Calculated properties

Compound & Symmetry & Case & Method & Remark & Result \\
\hline
amorphous InGaZnO_x (In/Ga/Zn molar ratio 1/3/6) & - & Zn atom (bonded to 5 O; 3.63 Å from the defect) at an O vacancy holding one H (charge -1; as H on metal; the missing O was bonded to 1 Ga and 3 Zn; nearest metals Zn at 1.9 Å, Zn at 2.0 Å, Ga at 2.1 Å, Zn at 2.7 Å and Ga at 2.8 Å) & r2SCAN & such values missed their lab check; a learned potential made the glass; metals trap two of the electrons, and in HSE06 such forms are almost never as stable as charge +1 & electric quadrupole interaction constant C_Q(⁶⁷Zn) 18.1 MHz; EFG tensor asymmetry 0.44 \\
lone Mg ad-atom on Ir(111) & - & - & r2SCAN+rVV10 & - & distance to the closest Ir atom at the energetically most favorable site 2.61 Å; vertical adatom height in the most favourable adsorption site, referenced to the clean surface's outermost atom 2.06 Å; atoms-in-molecules (AIM) charge at the lowest-energy site 1.41 e; absolute Hirshfeld spin moment of the adatom at its most stable site 0.00 Bohr magnetons; hcp versus fcc hollow energy difference, hcp minus fcc -0.054 eV \\
zinc-blende InP & F-43m & Ba on In's site, charge -1, no free-carrier scattering, 1e20 defects/cm³ & r2SCAN + T-matrix and Boltzmann transport & this method missed its lab check on dopants that give free carriers; the defect's scattering is probably a little low; rough, as an atom is too loosely held to be harmonic; its structure depends on the supercell's size & lattice thermal conductivity reduction at 300 K 72 %; 1/κ_defective − 1/κ_pristine at 300 K 40 m K/kW \\
Cu(dmap) adsorbed on Al/Cu-terminated θ-CuAl2(101) & - & dmap: 1-dimethylamino-2-propoxide & rev-vdW-DF2 & - & net adsorbate charge (Bader partitioning of the electron density) -1.45 e; work-function difference between the surface with and without the adsorbate, one adsorbate per 1.41 nm² -1.01 eV; top harmonic vibrational frequency of the adsorbed species 3034 cm⁻¹ \\
AsH3 adsorbed on hydroxylated monoclinic HfO2(001), with 7.6 bridging OH per nm² & - & coverage 0.95 per nm², intact & r2SCAN+rVV10 & - & Bader net charge on the adsorbed molecule or its fragments 0.07 e; E_vac(after adsorption) − E_vac(before adsorption) -0.41 eV \\
CdF2(111) & - & reaction Cd* + 2 F* + CO(g) → Cd vacancy + CdF2(CO)(g) at a top Cd atom (originally bonded to 7 F), 1.50 nm² cell & ωB97M-V//r2SCAN+rVV10 & not checked against measurements & overall reaction energy, normalized per atom removed 4.52 eV \\
Ni3Si & Pm-3m & diffusion of interstitial Cl, at 1 bar Cl2, assuming a dilute solution and no compound formation & r2SCAN+rVV10 + harmonic transition-state theory on rescaled r2SCAN geometries and vibrations & not checked against measurements; the small cell strains the interstitial, raising its energy; the small cell strains the saddle, raising its energy; reaching this path from the most stable site may cost more & log10 permeability in atoms/(m·s) at 100 °C -72.8; log10 permeability in atoms/(m·s) at 400 °C -32.5; log10 permeability in atoms/(m·s) at 800 °C -13.7 \\
Al(CH3CH(CH2)CH3) adsorbed on Al-terminated D023-ZrAl3(110) & - & - & rev-vdW-DF2 & this method missed its lab check & formation energy relative to Al(s), CH4(g) and H2(g) 1.97 eV \\
transition state of the gas-phase protolysis Sb(N(CH3)2)3 + N2H4 → Sb(N(CH3)2)2(NH2NH) + HN(CH3)2 & - & singlet reaction channel & ωB97X-D3(BJ) & - & d(Sb–N) of the breaking bond 2.18 Å; Mayer bond order of the breaking Sb–N bond 0.64; d(H–N) of the breaking bond 1.39 Å; Mayer bond order of the breaking H–N bond 0.41; Sb···N separation in the nascent bond 2.45 Å; BO_Mayer(Sb–N) of the forming bond 0.43 \\
silicon vacancy close to the Si(111)/SiO2 interface & - & 8.0 Å into Si from interface 1, 4-fold Si-coordinated site & r2SCAN & one site in one model; a metastable level in HSE06; a nearby site is lower; a lower state of another sort isn't counted; the same calculation in HSE06 missed its lab check & Fermi energy relative to the Si VBM at which charge states 0 and -1 are equally stable 0.61 eV; Fermi energy relative to the Si VBM at which charge states -1 and -2 are equally stable 0.62 eV \\
amorphous Ga2O3 & - & 11 non-hydroxyl O atoms (those within 4 Å of the defect) at interstitial H (charge -1; as a hydroxyl; nearest metals Ga at 2.4 Å, Ga at 2.5 Å, Ga at 2.7 Å, Ga at 2.7 Å and Ga at 2.8 Å) & r2SCAN & not checked against measurements; a learned potential made the glass; metals trap two of the electrons; without the cell's charged background, about 0.2 eV higher per unit of positive charge & mean initial-state O 1s core-level shift (CLS) in binding energy vs. the same atoms without the defect -0.01 eV \\
Si2Cl6 adsorbed on Si-terminated NbSi2(10-12) precovered with 5.2 I per nm² & - & surface cell area 1.53 nm² & r2SCAN+rVV10//rev-vdW-DF2 & the same calculation in rev-vdW-DF2 missed its lab check on clean surfaces & adsorption energy E_ads (negative = bound) -0.61 eV; adsorption energy penalty vs. the clean surface (positive = weaker binding) -0.07 eV \\
theta-Al2O3 & - & complex of a Hf dopant on an Al site and a Mg dopant on an Al site, charge +1, spin 1/2, on the Al site with 6 O at a mean 1.93 Å and the Al site with 6 O at a mean 1.93 Å, about C1 symmetry, nucleus: O with 2 Al at 1.73 Å and 1 Mg at 1.97 Å, 2.9 Å from the atom with the most spin & r2SCAN on HSE06 geometries & HSE06, which gave the structure, may spread the hole too far & nuclear quadrupole coupling constant of ¹⁷O 2.67 MHz; Voronoi atomic spin population ρ 0.044 electrons \\
a Ga dangling bond (backed by three N) near the interface of Al2O3 on Al0.25Ga0.75N(0001) & - & 0.9 Å into the Al0.25Ga0.75N from interface 1, the Ga face, (0001), of Al0.25Ga0.75N against Al2O3, total charge 0, reaction: Ga-H + NH3 → Ga-NH2 + H2 & HSE06 & one path at one site in one model; an end point may not be fully relaxed; not checked against measurements & barrier height for the reverse reaction 0.64 eV \\
Al2Ca & Fd-3m & complex of the O interstitial and the Al vacancy & r2SCAN & not checked against measurements & relative formation energy of O (most stable site = 0) under extreme Al-rich conditions, at which a native defect forms at no energy cost 1.51 eV; relative formation energy of O (most stable site = 0) under extreme Ca-rich conditions, at which a native defect forms at no energy cost 0.37 eV; formation energy relative to the most stable O site, at the midpoint of the chemical potential range 0.94 eV \\
zinc-blende GeSi & - & Fe dopant on a Si site, ordered alloy, lowest-energy configuration for each charge state & DD-r2SCAN & not checked against measurements & lowest eigenvalue of the elastic dipole tensor in charge state -2, with the Fermi level at the VBM (positive for lattice expansion) 1.5 eV; intermediate principal value of the elastic dipole tensor (positive = expansive) for charge state -2, Fermi level at the VBM 1.5 eV; largest principal value of the elastic dipole tensor in charge state -2 with the Fermi level at the VBM (positive for lattice expansion) 3.3 eV \\
CNH on the mixed silicon/titanium-terminated Ti5Si3 (0001) surface & - & - & rev-vdW-DF2 & the program warned about an electronic state; an adsorbed atom has sunk below the surface & shortest C–Ti bond length between adsorbate and surface 2.14 Å; shortest N–Ti bond length between adsorbate and surface 1.96 Å; shortest H–Ti bond length between adsorbate and surface 2.02 Å; intra-adsorbate C–N bond length 1.53 Å \\
MgO & - & Hf dopant on a Mg site, defect charge +1, spin moment 1 μB, 1×10²⁰ defects per cm³, phonon-electron scattering not included & PBEsol (partly with r2SCAN force constants) + T-matrix and Boltzmann transport & the same calculation in r2SCAN missed its lab check on dopants that give free carriers; the defect's scattering is probably a little low; leaves out scattering by the defect's spin or reorientation; the force constants are rough; sensitive to a small gap between the defect's levels & avg. phonon-defect scattering rate (ΔIFC only, f = 2 THz) 9.9 ns⁻¹; avg. phonon-defect scattering rate (ΔIFC only, f = 3 THz) 120 ns⁻¹; avg. phonon-defect scattering rate (ΔIFC only, f = 4 THz) 160 ns⁻¹; avg. phonon-defect scattering rate (ΔIFC only, f = 6 THz) 55 ns⁻¹; avg. phonon-defect scattering rate (ΔIFC only, f = 8 THz) 76 ns⁻¹; avg. phonon-defect scattering rate (ΔIFC only, f = 12 THz) 160 ns⁻¹ \\
a-In-Zn-O (cation ratio In:Zn = 5:1) & - & In atom (bonded to 6 O; 3.99 Å from the defect) at an O vacancy with one H 4.1 Å away (charge +1; as H on metal; the missing O was bonded to 4 In; the metals nearest to the vacant site are In at 2.2 Å, In at 2.3 Å, In at 2.5 Å, In at 2.7 Å and Zn at 2.9 Å) & r2SCAN & such values missed their lab check, which had only other elements; a learned potential made the glass & C_Q (e²qQ/h) of ¹¹⁵In -103 MHz; EFG tensor asymmetry 0.85 \\
beta-N4Si3 & - & Hg dopant on a Si site, charge -3, spin 1/2, about Cs symmetry, nucleus: Hg with 3 N at 2.21 to 2.42 Å, part of the defect and with the most spin & HSE06 & this charge is never the stable one; the isotropic part lacks core polarization & ¹⁹⁹Hg isotropic hyperfine coupling constant A_iso 20152 MHz; anisotropic ¹⁹⁹Hg hyperfine constant b (A∥ = a + 2b) 131 MHz \\
amorphous InGaZnO_x (In/Ga/Zn molar ratio 2/3/1) & - & In atom (neighbours O at 2.16, 2.17, 2.18, 2.20, 2.22 and 2.28 Å; nearest metal Ga at 3.24 Å; 5.4 Å from the defect) at an O vacancy holding one H (charge 0; as H on metal; the missing O was bonded to 2 In and 2 Ga; nearest metals Ga at 2.0 Å, Ga at 2.0 Å, In at 2.5 Å, In at 2.5 Å and In at 3.5 Å) & LAK on r2SCAN geometries & not checked against measurements; a learned potential made the glass; the isotropic part lacks core polarization; this form is never the stable one in HSE06 & isotropic ¹¹⁵In HFCC 87.0 MHz; principal value of A(¹¹⁵In) with the smallest magnitude 84.0 MHz; second-strongest principal hyperfine coupling to the indium-115 nucleus 84.0 MHz; A_max(¹¹⁵In) (hyperfine principal value of largest magnitude) 94.0 MHz \\
antiparallel MgCl2 bilayer undergoing an interlayer translation from the AbC AcB to the AbC BaC registry & - & stacking written from the bottom layer up, anion sites capitalized & LDA & the same calculation in r2SCAN+rVV10 missed its lab check & domain wall (DW) width (shear type, Frenkel-Kontorova estimate) 3.69 nm \\
ZnTe (space group F-43m) doped with 5.6×10²⁰ cm⁻³ P occupying 3.12% of the Te sublattice & - & periodic doping, neutral charge state, lattice vectors held at pristine r2SCAN+rVV10 values, SOC off & TASK on r2SCAN geometries & not checked against measurements & distance of the Fermi level below the top of the valence band when as many holes are added to the undoped host's rigid bands 0.164 eV; rigid-band DOS at EF of the host at the same p-type carrier concentration 5.1e+21 per eV per cm³ \\
tantalum-doped R3m InGaZnO4 with a dopant concentration of 1.4×10²¹ cm⁻³ (11.1% of the gallium sites) & - & ordered uncharged dopants of point symmetry m, crystal with separate gallium and zinc layers, r2SCAN-optimized lattice of the undoped material, spin-orbit effects ignored & TASK on r2SCAN geometries & not checked against measurements; another form is close in energy, and other methods may prefer it & mean energy of the second-lowest Ta d level in the conduction band relative to the VBM 4.56 eV; second-lowest Ta d resonant band minimum in the conduction band relative to the VBM 4.51 eV; upper edge of the second-lowest tantalum d level in the conduction band above the valence-band maximum 4.74 eV; occupation of the second-lowest Ta d level in the conduction band 0.0 %; second-lowest Ta d conduction-band level weight on Ta 70 % \\
adsorbed N2O on clean GaAs(110) & - & undissociated, 0.74 molecules/nm² & r2SCAN+rVV10 & this method missed its lab check; at best metastable, as a reacted form is lower in r2SCAN+rVV10 & adsorption energy (negative if bound) -0.33 eV \\
amorphous InGaZnO4 with 6.9 OH per nm² & - & band of the O-H stretch of weakly hydrogen-bonded OH bonded to Ga and W (one mode per cell) at the reacting site before the step O-WF5* + H2O → O-WF4(OH)* + HF (earlier: WF6 binds at O-H and loses F as HF), 1.2 nm² cell & PBEsol & one small patch, and a learned potential made the glass & bond length averaged over the stretching bonds 0.983 Å \\
a-In-Ga-O (cation ratio In:Ga = 1:1) & - & O atom (bonded to 2 In and 1 Ga; 2.98 Å from the defect) at an O vacancy holding one H (charge -1; as H on metal; the missing O was bonded to 3 In and 1 Ga; nearest metals In at 1.6 Å, Ga at 1.7 Å, In at 2.4 Å, In at 2.4 Å and Ga at 3.6 Å) & LAK on r2SCAN geometries & such values missed their lab check; a learned potential made the glass; metals trap two of the electrons, and in HSE06 such forms are almost never as stable as charge +1 & NQCC C_Q for ¹⁷O 4.87 MHz \\
a-In-Ga-O (cation ratio In:Ga = 1:2) & - & In atom (bonded to 5 O at 2.09 to 2.24 Å), pristine structure from quench run 5 & LAK on r2SCAN geometries & such values missed their lab check, which had only other elements; a learned potential made the glass & C_Q (e²qQ/h) of ¹¹⁵In 321 MHz \\
a-In-Zn-O (cation ratio In:Zn = 1:3) & - & O atom (bonded to 1 In and 3 Zn; 3.48 Å from the defect) at interstitial H (charge +1; as a hydroxyl; nearest metals Zn at 2.4 Å, In at 2.5 Å, Zn at 2.5 Å, In at 2.6 Å and Zn at 3.0 Å) & r2SCAN & not checked against measurements; a learned potential made the glass; without the cell's charged background, about 0.2 eV higher per unit of positive charge; with the core hole its sign may differ & initial-state O 1s core-level binding energy shift relative to the O average in the defect-free film 0.12 eV; ΔEB(O 1s, initial state) with respect to the same site in the defect-free cell 0.14 eV \\
adsorbed In monomer at a type-B step (triangular microfacet) on Pt(111) & - & - & transition-state theory on r2SCAN+rVV10 with PBEsol's prefactor & this method missed its lab check on barriers; the slab's magnetism may be an artefact & jump rate per path parallel to the step at its foot, 25 °C 3.3e+07 s⁻¹; jump rate per path parallel to the step at its foot, 100 °C 2.9e+08 s⁻¹; jump rate per path parallel to the step at its foot, 250 °C 3.4e+09 s⁻¹; jump rate per path parallel to the step at its foot, 400 °C 1.3e+10 s⁻¹ \\
ZnSnO3 with an amorphous structure & - & reaction Sn-O + HF → Sn-F + H-O of one molecule with one Sn-O bond, for one 2.05 Å Sn–O bond chosen for its low-energy transition state, attacked Sn coordinated by 6 O, leaving O by 3 Sn, Sn–O–Sn angles 109° and 144° to that bond & PBE0-D3(BJ) on r2SCAN+rVV10 geometries & the same calculation in r2SCAN+rVV10 missed its lab check on reaction energies; a learned potential made the glass; other bonds change too; the search is unsure in glasses with a metal; the attacked bond doesn't fully break; the energy may include a settling of the glass & energy of the product minus that of the free molecule plus the empty glass 0.11 eV \\
bond cleavage in NH3* yielding NH2* and H* on the (10-15) facet of Ru after preadsorption of 1.8 C5H4Et per nm² & - & surface cell area 1.69 nm² & rev-vdW-DF2 & this method missed its lab check on clean surfaces' barriers; the clean surface's cell may differ in width & ETS(covered) − ETS(clean), both relative to the gas phase 0.37 eV \\